According to LAK on r2SCAN geometries, an O atom (bonded to 1 In, 1 Ga and 2 Zn; 3.61 Å from the defect) at an O vacancy holding one H (charge -1; as H on metal; the missing O was bonded to 1 In, 1 Ga and 2 Zn; nearest metals Ga at 1.9 Å, Zn at 2.4 Å, Zn at 2.5 Å, In at 2.9 Å and Ga at 3.4 Å) in a-InGaZnO₄ model prepared by cooling at 270 K/ps (remark: such values missed their lab check; a learned potential made the glass; it may ionize in a larger cell; metals trap two of the electrons, and in HSE06 such forms are almost never as stable as charge +1) has a ¹⁷O C_Q of -1.61 MHz.